First-principles data

BaSi2 [P4332], beryllium substitutional on silicon (Be_Si), 6.25% Be by hybrid DFT (HSE06) (remark: doubtful: a hybrid seldom loses a moment, so this one has probably kept a false state from its start) → computed occupied-unoccupied gap 0.164 eV, net spin magnetisation per cell 0.000 μ_B, largest single-site spin moment (m_max) 0.000 μ_B
Nb5Ta2N7 [P-6m2], phosphorus substitutional on nitrogen (P_N) (site 3 of 4), 14.3% P by DFT (LDA) → computed occupied-unoccupied gap 0.000 eV